Simulation summary

| Compound | Space group | Method | L* | a* (CIELAB colour) | CIE b* | C* value in CIELAB color space |
|---|---|---|---|---|---|---|
| Hf4IrSi | No. 124 | r2SCAN meta-GGA | 77 | 1 | 6 | 6 |